First-principles data

Task: estimate the ωB97M-V/SMD//B3LYP-D4 result for aqueous Si–N hydrolysis (cluster: SiF<sub>3</sub>-N(CH<sub>3</sub>)<sub>2</sub>, model for: SiCN, reagent: H2O, assisting species: H<sub>3</sub>PO<sub>4</sub>) (associative pathway, 3 additional explicit waters, etchant concentration 1 mol/L) (remark: this method missed its lab check; no saddle was found, so a constrained structure stands in for it).
Answer: free energy of the Si–N bond-breaking transition state TS4 relative to the isolated reactants at 25 °C -6.3 kJ mol⁻¹

Q: What does ωB97M-V/SMD//B3LYP-D4 give for the aqueous cleavage of the Si-N bond of Si(NH2)F2-N(SiH3)2 (a cluster model of silicon nitride) by H2F3⁻ (3 further explicit waters, etchant at 1 mol/L, associative path) (remark: this method missed its lab check)?
A: The Gibbs free energy of the fourth transition state (2 H transfers) relative to the separated reactants at 25 °C is -55.4 kJ mol⁻¹, the ΔG for forming the fourth intermediate, an adduct, from the isolated reactants at 25 °C is -96.5 kJ mol⁻¹, the Gibbs free energy at 25 °C of the fifth transition structure (breaking Si–N bond) referenced to the infinitely separated reactants is -66.5 kJ mol⁻¹ and the relative Gibbs energy of the post-reaction complex (25 °C, separated reactants as zero) is -144.4 kJ mol⁻¹.

Q: What does ωB97M-V/SMD//B3LYP-D4 give for H<sub>3</sub>PO<sub>4</sub>-induced splitting of SiF<sub>3</sub>-OSiH<sub>3</sub> (SiO<sub>2</sub> model cluster) at its Si–O bond under aqueous conditions (associative pathway, 4 additional explicit waters, etchant concentration 1 mol/L) (remark: this method missed its lab check)?
A: The G(TS4) − G(separated reactants) for H transfer at 25 °C is 26.2 kJ mol⁻¹, the ΔG for forming the fourth intermediate, an adduct, from the isolated reactants at 25 °C is 18.3 kJ mol⁻¹, the Gibbs free energy at 25 °C of the fifth transition structure (breaking Si–O bond) referenced to the infinitely separated reactants is 38.5 kJ mol⁻¹ and the relative Gibbs energy of the post-reaction complex (25 °C, separated reactants as zero) is 29.4 kJ mol⁻¹.

Q: What does LC-ωPBE-D3(BJ)/SMD//B3LYP-D4 give for F⁻-induced Si–N bond scission in SiF<sub>3</sub>-NHSiF<sub>3</sub> (a cluster representing silicon nitride) in water (associative pathway, 3 additional explicit waters, etchant concentration 1 mol/L) (remark: this method missed its lab check)?
A: The free energy of the Si–N bond-breaking transition state TS4 relative to the isolated reactants at 25 °C is -40.9 kJ mol⁻¹ and the relative Gibbs energy of the post-reaction complex (25 °C, separated reactants as zero) is -60.0 kJ mol⁻¹.

Task: estimate the ωB97M-V/C-PCM//B3LYP-D4 result for the cleavage of the Si–O bond in the Sn silicate model cluster SiF<sub>3</sub>-OSn(OH)<sub>3</sub> by aqueous OH⁻ (associative pathway, 3 additional explicit waters, etchant concentration 1 mol/L) (remark: this method missed its lab check; in ωB97M-V/SMD it lies below a neighboring minimum, so is no barrier from that side; includes the metal's uptake of water; the metal may hold too few waters; forms with a further bridge, which can be much lower, were left out).
Answer: G(TS4) − G(separated reactants) for H transfer at 25 °C -124.6 kJ mol⁻¹